Simulation summary

With SCAN0, we obtain for monoclinic Bi4As4Se8TeS3 [Pm] (remark: doubtful: it includes the strain energy of another functional's geometry) an enthalpy of mixing ΔH_mix from the R-3m end members BiAsSe2Te and BiAsSe2S of 0.861 meV per atom.